Computed values

Q: What does HSE03 give for a (10-10)-oriented surface of Cd1 Cu1 Gd1 [P-62m] (19.2 Å thick film)?
A: The calculated band-gap energy is 0.00 eV.

Task: estimate the r2SCAN meta-GGA result for Ni7 Pd5 Sc2 Ti2 [I-42m].
Answer: calculated band-gap energy 0.00 eV

Task: estimate the PBEsol+D3(BJ) result for a 2D slab of In1 S3 Si1 [C2/m] (1 layer thick).
Answer: calculated band-gap energy 1.40 eV

Q: What does HSE06 hybrid DFT give for a (001)-oriented surface of Au2 Ba1 Se4 Si1 [I222] (8.2 Å thick film)?
A: The calculated band-gap energy is 2.55 eV.